{"compound": "ScZrRuFe", "space_group": "#216", "system": "Hf_Zr center, 1 out of 8", "method": "GGA-PBEsol", "remark": "doubtful", "density of electronic states g(E) within roughly 0.4 eV on either side of the Fermi level [states/eV per atom]": 0.980}
{"compound": "Zr2RhNiCu2In2", "space_group": "#115", "system": "Ni_Cu× center (site 1 of 2), 32-atom host supercell", "method": "OFR2", "density of electronic states g(E) within roughly 0.4 eV on either side of the Fermi level [states/eV per atom]": 0.590}
{"compound": "Ca2AgIn", "space_group": "#225", "system": "Au_Ag center, 1 out of 8", "method": "r2SCAN+SOC", "density of electronic states g(E) within roughly 0.4 eV on either side of the Fermi level [states/eV per atom]": 0.585}
{"compound": "Ca4RhPd3", "space_group": "#123", "system": "V_Pd× center (site 2 of 3), 32-atom host supercell", "method": "LAK", "density of electronic states g(E) within roughly 0.4 eV on either side of the Fermi level [states/eV per atom]": 0.363}
{"compound": "B7N5P2", "space_group": "#160", "system": "Si_P center (site 2 of 2), 25% Si doping", "method": "GGA-PBEsol", "density of electronic states g(E) within roughly 0.4 eV on either side of the Fermi level [states/eV per atom]": 0.086}
{"compound": "NbCuAl2", "space_group": "P4/mmm", "system": "Zn substituting for Cu, 1 in 8", "method": "GGA-PBEsol", "density of electronic states g(E) within roughly 0.4 eV on either side of the Fermi level [states/eV per atom]": 0.274}
{"compound": "WAl3", "space_group": "C2/m", "system": "neutral Al vacancy (site 1 of 6), 32-atom cell", "method": "r2SCAN+D3(BJ)-ATM+SOC", "density of electronic states g(E) within roughly 0.4 eV on either side of the Fermi level [states/eV per atom]": 0.323}
{"compound": "VNbO4", "space_group": "I-4m2", "system": "P substituting for O (next to 1 Nb and 2 V), 1 in 20", "method": "r2SCAN meta-GGA", "remark": "doubtful: the average over energy may be far from the value at the Fermi level itself, and can even change the other way", "density of electronic states g(E) within roughly 0.4 eV on either side of the Fermi level [states/eV per atom]": 0.205}
{"compound": "TaSn3S8", "space_group": "#164", "system": "As_S center (site 4 of 4), 1 out of 24", "method": "r2SCAN+D3(BJ)", "density of electronic states g(E) within roughly 0.4 eV on either side of the Fermi level [states/eV per atom]": 0.268}
{"compound": "HfNbCN", "space_group": "P3m1", "method": "HSE06 hybrid DFT", "density of electronic states g(E) within roughly 0.4 eV on either side of the Fermi level [states/eV per atom]": 0.250}
{"compound": "NiAl3", "space_group": "Pnma", "method": "DFT-LDA", "density of electronic states g(E) within roughly 0.4 eV on either side of the Fermi level [states/eV per atom]": 0.289}
{"compound": "OsAlO4", "space_group": "P21/c", "method": "GGA-PBEsol", "density of electronic states g(E) within roughly 0.4 eV on either side of the Fermi level [states/eV per atom]": 0.530, "spin polarization around the Fermi energy [%]": -17.49, "largest local magnetic moment (spin contribution) [Bohr magnetons]": 0.461}
{"compound": "SrZr2Pt2", "space_group": "I4/mmm", "system": "neutral Pt interstitial, 25-atom cell", "method": "r2SCAN+D3(BJ)+SOC", "density of electronic states g(E) within roughly 0.4 eV on either side of the Fermi level [states/eV per atom]": 0.532}
{"compound": "AlB2-type TiB2", "space_group": "P6/mmm", "system": "Pb substituting for Ti, 1 in 8", "method": "r2SCAN-L", "density of electronic states g(E) within roughly 0.4 eV on either side of the Fermi level [states/eV per atom]": 0.236}
{"compound": "Mg5LaAg4", "space_group": "P4/mmm", "system": "neutral Ag vacancy (site 1 of 2), 40-atom cell", "method": "rev-vdW-DF2", "density of electronic states g(E) within roughly 0.4 eV on either side of the Fermi level [states/eV per atom]": 0.448}
{"compound": "WIr7", "space_group": "#225", "system": "V_W× center, 32-atom host supercell", "method": "GGA-PBEsol", "density of electronic states g(E) within roughly 0.4 eV on either side of the Fermi level [states/eV per atom]": 0.795}
{"compound": "ordered Ta0.5Nb0.5MoS4", "space_group": "#25", "method": "HSE06+D3(BJ)", "density of electronic states g(E) within roughly 0.4 eV on either side of the Fermi level [states/eV per atom]": 0.292}
{"compound": "Ca2Pt3Sb", "space_group": "#166", "system": "Ca_Sb× center, 24-atom host supercell", "method": "GGA-PBEsol", "density of electronic states g(E) within roughly 0.4 eV on either side of the Fermi level [states/eV per atom]": 0.494}
{"compound": "InSn2Sb3", "space_group": "#139", "system": "Se_Sb center (next to 1 In and 5 Sn), 1 out of 15", "method": "v2-sregTM", "remark": "doubtful", "density of electronic states g(E) within roughly 0.4 eV on either side of the Fermi level [states/eV per atom]": 0.462}
{"compound": "Cu2Al3", "space_group": "P-3m1", "system": "V substituting for Al (11-fold site), 1 in 18", "method": "HSE06 hybrid DFT", "density of electronic states g(E) within roughly 0.4 eV on either side of the Fermi level [states/eV per atom]": 0.237, "spin polarization around the Fermi energy [%]": 1.85, "net spin magnetic moment per cell [Bohr magnetons]": 3.716, "largest local magnetic moment (spin contribution) [Bohr magnetons]": 2.806}
{"compound": "Mg6In8Ga", "space_group": "R-3", "method": "HSE06 hybrid DFT", "density of electronic states g(E) within roughly 0.4 eV on either side of the Fermi level [states/eV per atom]": 0.345}
{"compound": "AgGaAl5", "space_group": "#123", "system": "V_Ga× center, 28-atom host supercell", "method": "LAK", "density of electronic states g(E) within roughly 0.4 eV on either side of the Fermi level [states/eV per atom]": 0.399}
{"compound": "Co3Ni4Al7", "space_group": "#99", "method": "r2SCAN meta-GGA", "remark": "doubtful: a missing or small moment may come from starting with too little spin, or none", "density of electronic states g(E) within roughly 0.4 eV on either side of the Fermi level [states/eV per atom]": 0.468}
{"compound": "YCu4Ga8", "space_group": "#12", "system": "V_Cu× center, 26-atom host supercell", "method": "HISS", "density of electronic states g(E) within roughly 0.4 eV on either side of the Fermi level [states/eV per atom]": 0.236}